{"formula": "C substituting for Si close to the interface between SiO2 and 4H-SiC(1-100)", "case": "0.3 Å from interface 2 inside the 4H-SiC, coordinated by 3 C and 1 O", "xc": "TASK", "remark": "one site in one model; the same calculation in HSE06 missed its lab check", "effective correlation energy U (negative for negative-U behavior), charge state 0 [eV]": 2.95, "effective correlation energy U (negative for negative-U behavior), charge state -1 [eV]": 0.29}
{"formula": "amorphous GaZnO_x (Ga/Zn = 1/1)", "case": "Zn atom (bonded to 4 O; 3.81 Å from the defect) at an O vacancy holding one H (charge -1; as H on metal; the missing O was bonded to 2 Ga and 1 Zn; nearest metals Ga at 1.2 Å, Ga at 1.7 Å, Zn at 2.7 Å, Ga at 3.5 Å and Zn at 3.6 Å)", "xc": "HSE06 on r2SCAN geometries", "remark": "such values missed their lab check; a learned potential made the glass; metals trap two of the electrons", "electric quadrupole interaction constant C_Q(⁶⁷Zn) [MHz]": 18.8}
{"formula": "gas-phase ion-pair formation e⁻ + GeCl3(NHMe) → GeCl3⁻ + NHMe⁺ (rearranged) + e⁻", "xc": "CCSD(T)//ωB97X-D3(BJ)", "remark": "not checked against measurements", "minimum energy thermochemically required for the reaction at 0 K [eV]": 5.56}
{"formula": "Ta–O bond cleavage in TaO(OH)2-OTaO(OH)2 (a cluster model of Ta2O5) by HF in aqueous solution", "case": "extra explicit waters: 2, etchant: 1 M, path: new group binds to the metal first", "xc": "r2SCAN-D4/SMD//B3LYP-D4", "remark": "this method missed its lab check; the vibrations don't confirm a saddle; includes the metal's uptake of water; the metal may hold too few waters; forms with a further bridge, which can be much lower, were left out", "ΔG(isolated reactants → transition state 2) for cleavage of the Ta–O bond at 25 °C [kJ/mol]": -34.0}